Simulation summary

Formula, Space group, System, Functional, Remark, Result
Na4SiGeO6, Cm, -, GGA-PBE, -, minimum first-shell distance around Na 2.308 Å; distance from sodium to the furthest atom in its first coordination sphere 2.656 Å
AgNaO₂, C2/m, -, GGA-PBEsol, -, minimum first-shell distance around Na 2.387 Å; distance from sodium to the furthest atom in its first coordination sphere 2.409 Å
NaAgS, Pnma, at 2 GPa, GGA-PBE, doubtful, minimum first-shell distance around Na 2.836 Å
Ag₃Na₂Cl₅, C2/m, -, GGA-PBEsol, -, minimum first-shell distance around Na 2.773 Å; distance from sodium to the furthest atom in its first coordination sphere 2.814 Å
WNa₃N₃, Cc, -, GGA-PBE, -, minimum first-shell distance around Na 2.362 Å; distance from sodium to the furthest atom in its first coordination sphere 2.709 Å
NaSb, P2₁/c, -, r²SCAN, -, minimum first-shell distance around Na 3.236 Å; distance from sodium to the furthest atom in its first coordination sphere 3.572 Å
alpha-NaOH, Cmcm, -, r²SCAN, doubtful, minimum first-shell distance around Na 2.275 Å
ordered NaTa₀.₅Nb₀.₅O₃, R3, ε_biax = +2% in the (0001) plane, r²SCAN, doubtful, minimum first-shell distance around Na 2.473 Å; distance from sodium to the furthest atom in its first coordination sphere 2.601 Å